Rb3Pb2CeS6 in C2/m, No. 12 / r2SCAN+rVV10 / density of states at the Fermi energy: 0.55 per eV per atom
CuSn2 in Pnma, No. 62 / r2SCAN meta-GGA / interband contribution to ε2 at 3 eV: 11 / interband contribution to ε2 at 5 eV: 4.1
TiNi6Ge in P4/mmm, No. 123 / HSE06 hybrid DFT / calculated band-gap energy: 0.0 eV
Na2ZnSi3O8 in P21, No. 4 / r2SCAN meta-GGA / mean Bader atomic volume of sodium: 9.1 Å^3 / mean Bader atomic volume of zinc: 11.1 Å^3 / mean Bader atomic volume of silicon: 2.8 Å^3 / mean Bader atomic volume of oxygen: 17.4 Å^3
BaMgZnGa in R3m, No. 160 / r2SCAN meta-GGA / worst-axis ρ0λ: 35.7 ×10⁻¹⁶ Ω m² / degree of transport spin polarisation: -15 %
ZrNb6Sn6 in P6/mmm, No. 191 / r2SCAN meta-GGA / density of states at the Fermi energy: 0.39 per eV per atom
Mg3VIr4 in P4/mmm, No. 123 / r2SCAN meta-GGA / volume: 14 Å^3/atom
CsLiDy2S4 in Cmcm / HSE06 hybrid DFT (remark: 4f levels left out) / calculated band-gap energy: 2.8 eV
Y3Pd3Ga in C2/m / r2SCAN meta-GGA / interband contribution to ε2 at 0.5 eV: 77 / interband contribution to ε2 at 0.75 eV: 48 / interband contribution to ε2 at 1 eV: 35 / interband contribution to ε2 at 1.25 eV: 26 / interband contribution to ε2 at 1.5 eV: 20 / interband contribution to ε2 at 2 eV: 14
La2YSnN in P4/mmm, No. 123 / r2SCAN+rVV10 / minimum Y–N interatomic distance: 2.41 Å / minimum La–N interatomic distance: 2.55 Å / minimum La–Sn interatomic distance: 3.50 Å
Na3In3IrO8 in R-3m, No. 166 / r2SCAN meta-GGA / valence-band effective DOS at 300 K: 4.1e+20 per cm³ / valence-band separation Ev1 − Ev2 within the VBM spin channel: 0.12 eV / energy separation between the spin-up and spin-down valence-band maxima: 0.25 eV
Ba7Ti2Nb4O21 in R-3m / r2SCAN meta-GGA / energy separation between the two highest valence bands: 0.00 eV
LaAcInN3 in P21/m, No. 11 / r2SCAN shifted to the HSE06 gap / calculated E_onset − Eg: 0.20 eV / direct-transition absorption onset at α = 10 × 10⁴ cm⁻¹: 2.88 eV / direct optical absorption coefficient α at λ = 589 nm: 2.9 per μm / theoretical maximum power conversion efficiency of a 0.5 μm thick solar cell from direct absorption: 21.3 %
Zr6IrSe2 in P-62m / r2SCAN meta-GGA / ΔEf: -0.9 eV per atom
Sc6O5 in C2/m, No. 12 / r2SCAN meta-GGA / average net Bader charge per Sc atom: 1.34 e / average net Bader charge per O atom: -1.60 e
C4H14N2O10Te2V2 in P-1, No. 2 / r2SCAN+U+rVV10 / second-order elastic constant C45: 4.0 GPa / second-order elastic constant C46: -3.2 GPa / second-order elastic constant C56: -4.6 GPa